Compound & Space group & Method & Mean interband ε2 from 800 to 2500 nm \\
\hline
HfCrAs2 & P-3m1 & r2SCAN & 30 \\